## O diffusion along the coincidence interface of Rh(111) with N-terminated wurtzite AlN(000-1), matched at 4:3 surface cells, rotated by 30°, AlN strained by -0.1% and -0.1%
r²SCAN results
remark: this method missed its lab check; an idealized interface
energy of the substitutional O above the most stable state of O there: 0.00 eV

## grain boundary diffusion of O in bcc W along the Σ3(111)[1-10] symmetric tilt boundary
GGA-PBEsol results
remark: the same calculation in r2SCAN missed its lab check
energy of the substitutional O above the most stable state of O there: 1.40 eV
energy of the interstitial O above the most stable state of O there: 0.00 eV

## intragranular diffusion of O in bulk Ru
r²SCAN results
remark: this method missed its lab check
energy of the substitutional O above the most stable state of O there: 0.29 eV
energy of the interstitial O above the most stable state of O there: 0.00 eV

## O diffusion along the coincidence interface of Cu(001) with TiN(001), matched at 13:9 surface cells, rotated by 33.7°, TiN strained by 1.5% and 1.5%
RPBE results
remark: the same calculation in r2SCAN missed its lab check; an idealized interface
energy of the substitutional O above the most stable state of O there: 0.01 eV
energy of the interstitial O above the most stable state of O there: 0.00 eV